compound  system  functional  remark  net Mo growth per cycle (200 °C) [atoms/nm²]  net Mo growth per cycle (300 °C) [atoms/nm²]
thermal ALD of Mo on Mo(110) from Mo(PhEt)2, then O2, then NH3  doses: 10 Pa for 2 s then 100 Pa for 10 s then 100 Pa for 10 s, with 5 s purges, PhEt: ethylbenzene  a mean-field microkinetic model on rev-vdW-DF2 (worse than guessing on published processes)  this model missed its lab check; the model has no sink for the precursor's carbon, so any that stays limits growth; saturation is unsure, as dense layers rebuild the surface; no growth of Mo, with solid MoO2 favoured; that may be false, as this functional puts deposition too far uphill; the lack of growth may be false, as a ligand can't leave in the model  0.00  0.00